Computed values

MgY2In in Fm-3m was studied in GGA-PBEsol, where its electronic DOS in a window of about ±0.2 eV centered on the Fermi energy equals 0.719 states/eV per atom, its average Fermi velocity equals 2.846 10⁵ m/s, its modulus of rigidity (Hill average) equals 30.74 GPa, its Young's modulus E in the Hill approximation equals 78.16 GPa, its elastic constant C$_{11}$ equals 72.73 GPa and its elastic constant C$_{12}$ equals 49.00 GPa.
ZrTi$_2$Se$_6$ in P$\bar{3}$m1 was studied in HSE06+D3(BJ), where its electronic DOS in a window of about ±0.2 eV centered on the Fermi energy equals 0.075 states/eV per atom.